Calculated properties

At the optB86b-vdW level, Ge5 Si1 (space group Imm2) (+1.5% biaxial strain in the (001) plane, other dimensions held) shows a calculated band gap of 0.00 eV.